Computed values

1. rhombohedral F₁₂Na₄SiV (R3̄m, no. 166): DFT-PBEsol ρ 2.974 g/cm³, average nearest-neighbour interatomic distance 1.973 Å, cell length a 5.393 Å, cell length c 26.53 Å, mean V-site bond distance (CN = 6) 1.842 Å
2. rhombohedral Cd₂MgS₅Zn₂ (R3m, no. 160): DFT-PBE c13 38.26 GPa, c33 108.5 GPa, c44 18.64 GPa, Poisson's ratio (Hill) 0.333, polycrystalline longitudinal elastic wave velocity vl 4.742 km s⁻¹, aggregate shear-wave velocity VS 2.375 km s⁻¹
3. W6GaAl (Pm-3), +2.4% uniaxial strain along [110]: DFT-PBEsol ρ 16.21 g/cm³, average nearest-neighbour interatomic distance 2.551 Å, shortest Ga–neighbor distance in the first coordination shell 2.756 Å, maximum first-shell Ga–neighbour separation r_max 2.823 Å, mean lateral strain ε_lat -0.674 %
4. SnSi2 (I-4m2), -0.75% biaxial strain in the (001) plane: GFN1-xTB (tight binding) mean atomic volume 25 Å³/atom
5. Pb2HfTiO6 (P4mm), +0.5% uniaxial strain along [001]: DFT-PBEsol cell length a 5.623 Å, cell length c 4.209 Å, ρ 9.192 g/cm³, average nearest-neighbour interatomic distance 2.043 Å, shortest Hf–neighbor distance in the first coordination shell 1.988 Å, maximum first-shell Hf–neighbour separation r_max 2.221 Å
6. orthorhombic Ge₂Si₂WZr (Amm2, no. 38): DFT-PBEsol average DOS within approximately ±0.2 eV of the Fermi level 0.354 states/eV per atom
7. orthorhombic IrRu₃ (Pmm2, no. 25), +3% biaxial strain in the (001) plane: DFT-PBE average DOS within approximately ±0.2 eV of the Fermi level 0.931 states/eV per atom, E_strain 48.39 meV per atom, mean in-plane stress (negative in compression) 17.64 GPa
8. tetragonal Ba₂O₆TiZr (P4/mmm, no. 123): DFT-r2SCAN cell length a 4.120 Å, cell length c 8.170 Å, ρ 6.103 g/cm³, average nearest-neighbour interatomic distance 2.182 Å, shortest Zr–neighbor distance in the first coordination shell 2.060 Å, maximum first-shell Zr–neighbour separation r_max 2.140 Å
9. MoTe₂, nanosheet: DFT (LDA) work function Φ 4.8 eV
10. AuInMn3O8 (Cm): DFT-PBEsol max. atomic spin moment ms 2.807 μ_B
11. trigonal HfN₃Ti₂ (P3̄m1, no. 164), -0.8% biaxial strain in the (11-20) plane: DFT-PBEsol lattice strain perpendicular to the (112̄0) planes 0.513 %
12. cubic CaP₆ (Pm3̄m, no. 221): DFT-PBEsol average DOS within approximately ±0.2 eV of the Fermi level 0.388 states/eV per atom